Calculated properties

DFT-r2SCAN run on SmFe4Al8 (P1) finished: formation energy per atom = -0.3 eV per atom